Simulation summary

compound	space group	case	functional	remark	result	expt.
Hf₃Ni₂Ta	Fmm2, orthorhombic	neutral Hf antisite on the Ni site (HfNi), 36-atom cell	r2SCAN meta-GGA	-	electronic density of states near the Fermi level (within about 0.4 eV) 0.949 states/eV per atom	-
InAl7P3As5	Cm	neutral P vacancy (next to 2 Al and 2 In), 48-atom cell, from the pure elements	SOGGA	doubtful: it includes the strain energy of another functional's geometry	formation energy E_f 2.96 eV	-
CdO₆TeTi	P312, trigonal	-	r2SCAN+D3(BJ)-ATM	-	CBM effective mass 0.52 mₑ	-
Bi₂In₄Li₂SSe₃	C2, monoclinic	-	DFT (PBEsol)	-	ΔH_f -0.49 eV/atom	-
GeMg₄O₈Si	P3m1, trigonal	-	r2SCAN+D3(BJ)	-	harmonic average of the effective mass of holes over crystal directions 3.842 mₑ; mixing energy relative to Mg₂SiO₄ and Mg₂GeO₄ in the P3̄m1 structure 1.387 meV per atom	-
Au₄HfMg₃	P4/mmm, tetragonal	-	r2SCAN meta-GGA	-	lattice parameter along the a axis 3.257 Å; c 13.57 Å; calculated density 11.99 g cm⁻³; average nearest-neighbour interatomic distance 2.850 Å; smallest interatomic separation 2.823 Å	-
BiCa₃O₆	R3̄, rhombohedral	-	vdW-DF3-opt2	-	electronic density of states near the Fermi level (within about 0.4 eV) 0.995 states/eV per atom	-
B2 RuTi	Pm3̄m, cubic	In replacing Ti (InTi), 1 in 16	DFT (PBEsol)	-	electronic density of states near the Fermi level (within about 0.4 eV) 0.276 states/eV per atom	-
HgMg₂Se₃	Cc, monoclinic	(010)-oriented surface, 6.4 Å film	MVS	-	E_vac − E_CBM 3.43 eV	-
AlAs₂B	P4̄m2, tetragonal	(100)-oriented surface, 12.8 Å film	HSE06 hybrid DFT	-	calculated bandgap 0.58 eV	-
AlCuIrTi	F4̄3m, cubic	Ni replacing Ir (NiIr), 1 in 8	vdW-DF3-opt1	-	electronic density of states near the Fermi level (within about 0.4 eV) 0.622 states/eV per atom	-
Ba₂H₆Os	Fm3̄m, cubic	-	OFR2	-	cell volume per atom 14.0 Å^3/atom	-
Bi₂Ti	Fddd, orthorhombic	(100)-oriented surface, 7.2 Å film	r2SCAN+SOC	-	electronic density of states near the Fermi level (within about 0.2 eV) 0.740 states/eV per atom	-
CaGeIr₂Ti	I4̄m2, tetragonal	neutral missing Ir atom (VIr), 25-atom cell, from the pure elements	PET-OMAD-S (machine-learned potential)	-	formation energy E_f 2.27 eV	-
chalcopyrite CuBSe2	I-42d	Fe substituting for B, 1 in 10	r2SCAN meta-GGA	-	total magnetic moment per cell 5 Bohr magnetons; maximum site-projected spin moment 3.501 Bohr magnetons	-
CrLa₂O₆Zn	R3̄, rhombohedral	neutral missing Cr atom (VCr), 40-atom cell	PBEsol+U	-	total magnetic moment per cell 2 Bohr magnetons; maximum site-projected spin moment 1.208 Bohr magnetons	-
Au (gold)	Im3̄m, cubic	-	WC	doubtful	electronic density of states near the Fermi level (within about 0.4 eV) 0.301 states/eV per atom	-
RhTi₇	Immm, orthorhombic	-	r2SCAN meta-GGA	-	lattice parameter along the a axis 3.090 Å; unit-cell edge length b 4.532 Å; c 18.87 Å; calculated density 5.506 g cm⁻³; average nearest-neighbour interatomic distance 2.706 Å; smallest interatomic separation 2.590 Å	-
MgCuMn3O8	C2/m	V substituting for Mn (site 1 of 2), 1 in 6	DFT (PBEsol)	doubtful	electronic density of states near the Fermi level (within about 0.4 eV) 0.300 states/eV per atom; DOS spin polarization near E_F 7.32 %; total magnetic moment per cell 12.4 Bohr magnetons; maximum site-projected spin moment 3.313 Bohr magnetons	-
GeS₃Se₅Sn₃	P3m1, trigonal	neutral missing Se atom (VSe) (site 2 of 5), 48-atom cell, from the pure elements	PET-OMat-S (machine-learned potential)	doubtful: it includes the strain energy of another functional's geometry	formation energy E_f 0.95 eV	-
Ga4Se3S	C2/m	neutral Se vacancy (site 2 of 3), 32-atom cell	r2SCAN0	-	calculated largest energy gap near the Fermi level 1.710 eV; calculated energy gap between occupied and unoccupied states 1.710 eV	-
CsRbS2	Imm2	-	PET-MAD-S 1.6 (machine-learned potential)	-	ΔH_f -1.13 eV/atom	-
Pd2Au6Al	C2/m	(100) surface, 14.1 Å film	DFT (PBEsol)	-	surface energy σ 1.17 J m-2	-
In4N3As	P3m1	(11-20) surface, 7.3 Å film	PET-OMat-S (machine-learned potential)	-	surface energy σ 0.60 J m-2	-
BaGe₂Mn₂	I4/mmm, tetragonal	(100)-oriented surface, 6.0 Å film	SOGGA	doubtful: it includes the strain energy of another functional's geometry	surface energy σ 1.20 J m-2	-
ScSbSeTe2	C2/m	sheet, 2 layers	r2SCAN+D3(BJ)	-	E_vac − E_CBM 4.22 eV	-
NiO₄Ta	I4₁md, tetragonal	(110)-oriented surface, 7.0 Å film	r2SCAN meta-GGA	-	maximum site-projected spin moment 0.989 Bohr magnetons	-
Be₃Cd₂Se₃Te₃Zn	P31m, trigonal	(101̄0)-oriented surface, 6.1 Å film	HSE06 hybrid DFT	-	E_vac − E_VBM 6.15 eV	-
AlInNi₂Pd₂Ti₂	P4̄m2, tetragonal	neutral Ni antisite on the In site (NiIn), 32-atom cell	r2SCAN-L	doubtful: the average over energy may be far from the value at the Fermi level itself, and can even change the other way	electronic density of states near the Fermi level (within about 0.4 eV) 0.792 states/eV per atom	-
InPd₂Yb₂	P4/mbm, tetragonal	Cd replacing In (CdIn), 1 in 6	r2SCAN meta-GGA	doubtful: the average over energy may be far from the value at the Fermi level itself, and can even change the other way	electronic density of states near the Fermi level (within about 0.4 eV) 5.165 states/eV per atom	-
As₅Ga₄In	Cm, monoclinic	-	HSE06 hybrid DFT	-	calculated minimum vertical band gap 0.977 eV	Ga0.8In0.2As (alloy, F-43m): band gap = 1.13 eV (film, 300 K, direct; epitaxial single crystal on (100) GaAs, n = 1e17-1e18 cm-3, electroreflectance)
Co₆Ni₆PdPt₃	Fmm2, orthorhombic	-	r2SCAN meta-GGA	-	calculated density 12.07 g cm⁻³; average nearest-neighbour interatomic distance 2.535 Å; lattice parameter along the a axis 7.113 Å; unit-cell edge length b 7.426 Å; c 14.55 Å; mean nearest-neighbour (NN) distance of platinum for a coordination number of 12 2.572 Å	-